Simulation summary

Compound & Case & Functional & Remark & Result \\
\hline
Si-centred dangling bond with O₂Si back-bonds near the interface of SiO$_{2}$ grown on Si(111) & 1.4 Å into the amorphous SiO2 from interface 1, total charge 0, reaction: Si• + H2 → Si-H + H & RPBE & one path at one site in one model; the released atom ends up bonded, not free; an end point may not be fully relaxed; more than one step, with one saddle converged; the same calculation in HSE06 missed its lab check & forward barrier 0.56 eV \\
•C≡Si_3 centre near the polar-face 4H-SiC/SiO$_{2}$ interface & 0.8 Å into the 4H-SiC from interface 2, the C face, (000-1), of 4H-SiC against SiO2, total charge 0, reaction: C-H + H′2 → C-H′ + HH′ & HSE06 & one path at one site in one model; this method missed its lab check & forward barrier 3.42 eV; reverse barrier 3.42 eV; reaction energy (final less initial state) 0.00 eV \\